At the DFT-r2SCAN level, Mn-doped Σ9 (221)[1-10] symmetric tilt grain boundary of fcc Ir (Ir substitutional site, 2.4 Å off the boundary plane, 1 solute/0.89 nm²) (remark: this method missed its lab check) shows an E_seg relative to a substitutional site in bulk Ir (negative if bound) of 0.05 eV.